DFT results

With DFT (PBEsol), we obtain for P3 Y2 Zr1 [I4/mmm] (remark: without LO-TO splitting) a highest optical phonon frequency at Γ of 337 cm-1.
With r²SCAN+D3(BJ)-ATM, we obtain for Y2AlN3 [Immm] (remark: without LO-TO splitting) a highest optical phonon frequency at Γ of 601 cm-1.
With optPBE-vdW, we obtain for B1 Ga1 P2 [R3m] ((0001) biaxial strain, ε = +2%) an atomic volume of 16.8 A^3/atom.
With HSE06 hybrid DFT, we obtain for m-HfO$_2$ (-1.2% uniaxial strain parallel to [100]) a theoretical VBM–CBM gap of 5.69 eV. When unstrained HfO2 (monoclinic, P21/c) is measured, the band gap is 5.7 eV.
With r2SCAN meta-GGA, we obtain for delta′-NbN (at p = 2.5 GPa) a lattice parameter along the a axis of 2.962 Å, a cell length c of 5.567 Å, a density of 8.394 g/cm^3, a mean nearest-neighbour distance of 2.205 Å, a minimum first-shell distance around N of 2.205 Å and a longest N bond length in the first coordination shell of 2.205 Å. In the lab, NbN (fcc, Fm-3m) at ambient pressure shows a density of 8.4 g/cm³ (298 K). In the lab, NbN (δ', hexagonal, P63/mmc) at ambient pressure shows a = 2.965, c = 5.535 Å.
With PET-OMAD-S (machine-learned potential), we obtain for Cr3Ge [Pm-3n] (-2% biaxial strain in the (001) plane) (remark: without LO-TO splitting) a highest optical phonon frequency at Γ of 359 cm-1.
Calculations on S1 Se1 Zn2 [P3m1] with DFT (PBEsol) yield a minimum optical phonon frequency ω$_{min}$ at the Γ point (imaginary modes negative) of 60.08 cm-1, a κ$_l$,avg (300 K) of 17.47 W/(m K), a phonon thermal conductivity κ$_{ph}$ in the plane normal to c at 300 K of 17.75 W/(m K), a c-axis lattice thermal conductivity at 300 K of 16.91 W/(m K) and a κ$_l$,avg (300 K, no isotope scattering) of 18.30 W/(m K).
Calculations on NbRuSi [P-6m2] (+2% biaxial strain in the (10-10) plane) with r2SCAN meta-GGA yield a cell length c of 2.971 Å, a density of 8.124 g/cm^3, a mean nearest-neighbour distance of 2.531 Å, a minimum first-shell distance around Ru of 2.399 Å, a longest Ru bond length in the first coordination shell of 2.439 Å and a (10$\bar{1}$0) out-of-plane strain of -1.560 %.